Calculated properties

We ran r2SCAN shifted to the HSE06 gap on monoclinic GaCuBa2S4 (P2_1/m) and found that its refractive index at long wavelengths is 2.37, its electronic permittivity is 5.60, its refractive index at 589 nm is 2.52, its birefringence at long wavelengths is 0.069, its birefringence at 589 nm is 0.077 and its onset of direct absorption at 1 per μm is 2.88 eV.